First-principles data

| crystal | symmetry | case | theory | remark | formation energy [eV/atom] |
|---|---|---|---|---|---|
| In2Al2As3Sb | R3m | - | r²SCAN | - | -0.38 |
| MgAu5P | P4/mmm | - | optB86b-vdW | doubtful: it includes the strain energy of another functional's geometry | -0.13 |
| tetragonal WCo₂Pt | I4̄m2 | ferromagnetic | OFR2 | doubtful: it includes the strain energy of another functional's geometry | -0.12 |
| Sr2NiPdSe4 | C2/m | - | r²SCAN | - | -1.25 |
| trigonal V₂Pt₃S₄Se₆ | P3m1 | - | rev-vdW-DF2 | - | -0.53 |
| orthorhombic CuSbS | Pmn2₁ | - | r2SCAN-L | doubtful: it includes the strain energy of another functional's geometry | -0.15 |
| Hf3Co2Ru2Si5 | Pmm2 | - | BEEF-vdW | - | -0.51 |
| tetragonal ZnAl₂GeN₄ | I4̄2m | - | RPA@r2SCAN | doubtful: it includes the strain energy of another functional's geometry | -0.96 |